Calculated properties

1. cubic MnFeNi6 (space group #225), palladium incorporated on the nickel sublattice, 1 of 24 replaced: r²SCAN average DOS within approximately ±0.4 eV of the Fermi level 0.531 states/eV per atom, spin polarisation near the Fermi level -42.54 %, net μ_spin per cell 43.42 μB, highest spin moment of any atom 3.555 μB
2. monoclinic WMoReS6 (space group #8), freestanding sheet, 1 layer thick: r2SCAN+D3(BJ) E_f -0.7 eV per atom
3. tetragonal Sc2AsP (space group #123): r²SCAN maximum phonon frequency at Γ (simulation cell) 283.2 cm^-1, energy of mixing ΔE_mix (reference states: ScAs and ScP, both in space group Fm-3m) 10.91 meV per atom
4. β-Li3PO4, fluorine incorporated on the oxygen sublattice (site 2 of 3), 1 of 16 replaced: r²SCAN net μ_spin per cell 1 μB, highest spin moment of any atom 0.292 μB
5. trigonal TaMoS2Se2 (space group #156), at a (0001) biaxial strain of -1.5%: r2SCAN+rVV10 (remark: doubtful: the average over energy may be far from the value at the Fermi level itself, and can even change the other way) average DOS within approximately ±0.4 eV of the Fermi level 0.337 states/eV per atom
6. trigonal ScAl2N3 (10-10) (space group #164), 9.1 Å slab: HSE06 electron affinity χ 2.6 eV
7. NbVO4 (space group Cmmm): HSE06 highest spin moment of any atom 1.812 μB
8. tetragonal Pb2SeS (space group #123): PBE volume per atom 29 Å³/atom